First-principles data

r2SCAN run on Zn at the Rh/TaN coincidence phase boundary, (111) plane of Rh against the Ta-terminated (0001) plane of WC-type TaN, lowest-energy site, one solute atom per 1.00 nm², 16:13 surface unit cell match, twist angle 13.9°, TaN strain 1.5% and 1.5% (remark: an idealized interface, with no sites tried inside the TaN) finished: r_min(Zn–Rh) measured from the solute = 2.64 Å, Bader charge of the Zn solute = 0.49 e, atomic volume of the Zn solute (Voronoi) = 14.1 Å^3